{"compound": "Ag15CuTa15NbO48", "space_group": "P1", "method": "r2SCAN, at 300 K", "DOS effective mass of electrons mde [m0]": 1.15, "valence-band DOS effective mass [m0]": 13.46}
{"compound": "InBrCl₂", "space_group": "P4₂/mnm", "method": "r2SCAN+rVV10", "DOS effective mass of electrons mde [m0]": 0.41, "valence-band DOS effective mass [m0]": 1.52, "minimum CB to CB+1 separation ΔE_min around the CBM [eV]": 0.44, "electron effective mass in the lightest direction [m0]": 0.40, "largest principal value of the conduction-band effective mass tensor [m0]": 0.48, "absolute CBM offset between spin channels [eV]": 0.00}
{"compound": "magnesium dicarbide", "space_group": "P4₂/mnm", "method": "r2SCAN+rVV10", "DOS effective mass of electrons mde [m0]": 0.51, "valence-band DOS effective mass [m0]": 3.68, "minimum CB to CB+1 separation ΔE_min around the CBM [eV]": 2.58, "electron effective mass in the lightest direction [m0]": 0.32, "largest principal value of the conduction-band effective mass tensor [m0]": 1.28, "absolute CBM offset between spin channels [eV]": 0.00}
{"compound": "eulytine (bismuth orthosilicate)", "method": "a calculation of effective masses (r2SCAN on HSE06's structure, without spin-orbit coupling)", "DOS effective mass of electrons mde [m0]": 6.36, "valence-band DOS effective mass [m0]": 2.71, "average effective mass of holes [m0]": 1.87, "minimum CB to CB+1 separation ΔE_min around the CBM [eV]": 0.00, "electron effective mass in the lightest direction [m0]": 1.98, "largest principal value of the conduction-band effective mass tensor [m0]": 1.98}
{"compound": "Cs3K(TeO3)2", "space_group": "P-3", "method": "r2SCAN+rVV10", "DOS effective mass of electrons mde [m0]": 2.66, "valence-band DOS effective mass [m0]": 3.35, "minimum CB to CB+1 separation ΔE_min around the CBM [eV]": 0.46, "electron effective mass in the lightest direction [m0]": 1.47, "largest principal value of the conduction-band effective mass tensor [m0]": 2.86, "absolute CBM offset between spin channels [eV]": 0.00}
{"compound": "SrNa₂TeI₂", "space_group": "I4/mmm", "method": "r2SCAN+rVV10", "DOS effective mass of electrons mde [m0]": 0.93, "valence-band DOS effective mass [m0]": 1.95, "minimum CB to CB+1 separation ΔE_min around the CBM [eV]": 0.39, "electron effective mass in the lightest direction [m0]": 0.28, "absolute CBM offset between spin channels [eV]": 0.00, "interband spacing to the next-higher band at the electron band edge [eV]": 1.14}
{"compound": "BeSiN2", "space_group": "P212121", "method": "DFT-r2SCAN", "DOS effective mass of electrons mde [m0]": 0.93, "valence-band DOS effective mass [m0]": 4.16, "minimum CB to CB+1 separation ΔE_min around the CBM [eV]": 0.14, "electron effective mass in the lightest direction [m0]": 0.45, "largest principal value of the conduction-band effective mass tensor [m0]": 0.81, "absolute CBM offset between spin channels [eV]": 0.00}
{"compound": "Ni₄MgO₈", "space_group": "R3̄m", "method": "r2SCAN+U+rVV10, without spin-orbit coupling, at 300 K", "DOS effective mass of electrons mde [m0]": 2.31, "valence-band DOS effective mass [m0]": 4.65}
{"compound": "TlIn₂B₃O₉", "space_group": "P3̄c1", "method": "r2SCAN+rVV10", "DOS effective mass of electrons mde [m0]": 0.55, "valence-band DOS effective mass [m0]": 6.13, "minimum CB to CB+1 separation ΔE_min around the CBM [eV]": 0.15, "electron effective mass in the lightest direction [m0]": 0.42, "largest principal value of the conduction-band effective mass tensor [m0]": 1.02, "absolute CBM offset between spin channels [eV]": 0.00}
{"compound": "Ca₃As₂S₆", "space_group": "P1̄", "method": "DFT-r2SCAN", "DOS effective mass of electrons mde [m0]": 1.18, "valence-band DOS effective mass [m0]": 0.84, "minimum CB to CB+1 separation ΔE_min around the CBM [eV]": 0.35, "electron effective mass in the lightest direction [m0]": 0.53, "largest principal value of the conduction-band effective mass tensor [m0]": 5.09, "absolute CBM offset between spin channels [eV]": 0.00}
{"compound": "NbAgK₂S₄", "space_group": "Fddd", "method": "r2SCAN+rVV10", "DOS effective mass of electrons mde [m0]": 4.30, "valence-band DOS effective mass [m0]": 2.60, "minimum CB to CB+1 separation ΔE_min around the CBM [eV]": 0.00, "electron effective mass in the lightest direction [m0]": 1.90, "largest principal value of the conduction-band effective mass tensor [m0]": 3.37, "absolute CBM offset between spin channels [eV]": 0.00}
{"compound": "boron nitride", "space_group": "P6₃mc", "method": "a calculation of effective masses (r2SCAN on HSE06's structure, without spin-orbit coupling)", "DOS effective mass of electrons mde [m0]": 1.08, "valence-band DOS effective mass [m0]": 1.56, "average effective mass of holes [m0]": 0.96, "minimum CB to CB+1 separation ΔE_min around the CBM [eV]": 0.33, "electron effective mass in the lightest direction [m0]": 0.49, "largest principal value of the conduction-band effective mass tensor [m0]": 0.52}
{"compound": "TiBiSbO₆", "space_group": "P312", "method": "r2SCAN+rVV10", "DOS effective mass of electrons mde [m0]": 1.11, "valence-band DOS effective mass [m0]": 0.67, "minimum CB to CB+1 separation ΔE_min around the CBM [eV]": 0.56, "electron effective mass in the lightest direction [m0]": 0.75, "largest principal value of the conduction-band effective mass tensor [m0]": 3.51, "absolute CBM offset between spin channels [eV]": 0.00}
{"compound": "LiGe₂As₃O₁₂", "space_group": "R3̄c", "method": "r2SCAN+rVV10", "DOS effective mass of electrons mde [m0]": 0.38, "valence-band DOS effective mass [m0]": 2.25, "minimum CB to CB+1 separation ΔE_min around the CBM [eV]": 1.70, "electron effective mass in the lightest direction [m0]": 0.35, "largest principal value of the conduction-band effective mass tensor [m0]": 0.48, "absolute CBM offset between spin channels [eV]": 0.00}
{"compound": "Zn₄B₆O₁₃", "space_group": "I4̄3m", "method": "a calculation of effective masses (r2SCAN on HSE06's structure, without spin-orbit coupling)", "DOS effective mass of electrons mde [m0]": 0.64, "valence-band DOS effective mass [m0]": 13.61, "average effective mass of holes [m0]": 4.60, "minimum CB to CB+1 separation ΔE_min around the CBM [eV]": 3.72, "electron effective mass in the lightest direction [m0]": 0.66, "largest principal value of the conduction-band effective mass tensor [m0]": 0.66}
{"compound": "SnCaF₆", "space_group": "P3̄1c", "method": "r2SCAN+rVV10", "DOS effective mass of electrons mde [m0]": 0.71, "valence-band DOS effective mass [m0]": 28.63, "minimum CB to CB+1 separation ΔE_min around the CBM [eV]": 0.81, "electron effective mass in the lightest direction [m0]": 0.70, "largest principal value of the conduction-band effective mass tensor [m0]": 0.73, "absolute CBM offset between spin channels [eV]": 0.00}
{"compound": "GeSi₂O₆", "space_group": "C2", "method": "r2SCAN+rVV10", "DOS effective mass of electrons mde [m0]": 0.51, "valence-band DOS effective mass [m0]": 10.46, "minimum CB to CB+1 separation ΔE_min around the CBM [eV]": 3.65, "electron effective mass in the lightest direction [m0]": 0.49, "largest principal value of the conduction-band effective mass tensor [m0]": 0.57, "absolute CBM offset between spin channels [eV]": 0.00}
{"compound": "NiMg₃O₄", "space_group": "Pm3̄m", "method": "r2SCAN+U+rVV10, without spin-orbit coupling, at 300 K", "DOS effective mass of electrons mde [m0]": 3.24, "valence-band DOS effective mass [m0]": 12.02}
{"compound": "NbNa₂KS₄", "space_group": "P4̄2₁c", "method": "r2SCAN+rVV10", "DOS effective mass of electrons mde [m0]": 1.63, "valence-band DOS effective mass [m0]": 2.98, "minimum CB to CB+1 separation ΔE_min around the CBM [eV]": 0.03, "electron effective mass in the lightest direction [m0]": 1.09, "largest principal value of the conduction-band effective mass tensor [m0]": 2.31, "absolute CBM offset between spin channels [eV]": 0.00}
{"compound": "carborundum", "space_group": "P6cc", "method": "a calculation of effective masses (r2SCAN on HSE06's structure, without spin-orbit coupling)", "DOS effective mass of electrons mde [m0]": 0.49, "valence-band DOS effective mass [m0]": 2.84, "minimum CB to CB+1 separation ΔE_min around the CBM [eV]": 0.53, "electron effective mass in the lightest direction [m0]": 0.27, "largest principal value of the conduction-band effective mass tensor [m0]": 0.69, "absolute CBM offset between spin channels [eV]": 0.00, "lab value": "SiC (phase not stated): electron mass = 0.6 m_e (mean value)"}
{"compound": "MgLiKTe₂", "space_group": "I4̄m2", "method": "DFT-r2SCAN", "DOS effective mass of electrons mde [m0]": 0.43, "valence-band DOS effective mass [m0]": 2.25, "average hole effective mass (r2SCAN) [m0]": 0.75, "minimum CB to CB+1 separation ΔE_min around the CBM [eV]": 0.42, "electron effective mass in the lightest direction [m0]": 0.29, "largest principal value of the conduction-band effective mass tensor [m0]": 0.41}
{"compound": "NaCl-type lithium iodide", "method": "r2SCAN+rVV10", "DOS effective mass of electrons mde [m0]": 1.19, "valence-band DOS effective mass [m0]": 6.97, "minimum CB to CB+1 separation ΔE_min around the CBM [eV]": 0.90, "electron effective mass in the lightest direction [m0]": 0.57, "largest principal value of the conduction-band effective mass tensor [m0]": 0.57, "absolute CBM offset between spin channels [eV]": 0.00}
{"compound": "eulytite-type bismuth orthogermanate", "method": "a calculation of effective masses (r2SCAN on HSE06's structure, without spin-orbit coupling)", "DOS effective mass of electrons mde [m0]": 6.92, "valence-band DOS effective mass [m0]": 3.95, "average effective mass of holes [m0]": 3.00, "minimum CB to CB+1 separation ΔE_min around the CBM [eV]": 0.00, "electron effective mass in the lightest direction [m0]": 1.75, "largest principal value of the conduction-band effective mass tensor [m0]": 1.75}
{"compound": "diarsenic pentasulfide", "space_group": "Fdd2", "method": "r2SCAN+rVV10, without spin-orbit coupling, at 300 K", "DOS effective mass of electrons mde [m0]": 1.87, "valence-band DOS effective mass [m0]": 3.27}
{"compound": "PrCsTe₂", "space_group": "R3̄m", "method": "r2SCAN+rVV10", "DOS effective mass of electrons mde [m0]": 1.23, "valence-band DOS effective mass [m0]": 1.13, "minimum CB to CB+1 separation ΔE_min around the CBM [eV]": 1.97, "electron effective mass in the lightest direction [m0]": 0.42, "largest principal value of the conduction-band effective mass tensor [m0]": 0.66, "absolute CBM offset between spin channels [eV]": 0.00}
{"compound": "Ag2ZnSiS4", "space_group": "Pc", "method": "DFT-r2SCAN", "DOS effective mass of electrons mde [m0]": 0.23, "valence-band DOS effective mass [m0]": 1.09, "minimum CB to CB+1 separation ΔE_min around the CBM [eV]": 1.00, "electron effective mass in the lightest direction [m0]": 0.21, "largest principal value of the conduction-band effective mass tensor [m0]": 0.26, "absolute CBM offset between spin channels [eV]": 0.00}
{"compound": "AgCs₂Cl₃", "space_group": "Pnma", "method": "r2SCAN+rVV10", "DOS effective mass of electrons mde [m0]": 0.47, "valence-band DOS effective mass [m0]": 5.97, "minimum CB to CB+1 separation ΔE_min around the CBM [eV]": 0.50, "electron effective mass in the lightest direction [m0]": 0.38, "largest principal value of the conduction-band effective mass tensor [m0]": 0.56, "absolute CBM offset between spin channels [eV]": 0.00}
{"compound": "chalcopyrite copper aluminium disulphide", "method": "DFT-r2SCAN", "DOS effective mass of electrons mde [m0]": 0.51, "valence-band DOS effective mass [m0]": 1.46, "minimum CB to CB+1 separation ΔE_min around the CBM [eV]": 0.03, "electron effective mass in the lightest direction [m0]": 0.34, "largest principal value of the conduction-band effective mass tensor [m0]": 0.70, "absolute CBM offset between spin channels [eV]": 0.00, "lab value": "electron mass = 0.12 m_e (single crystal, exciton reflectivity analysis)"}